Simulation summary

* VGeSb [I4mm]: r²SCAN cell volume per atom 17.1 A^3/atom
* tetragonal Cu₂GaMg [P4/mmm]: SOGGA cell volume per atom 13.7 A^3/atom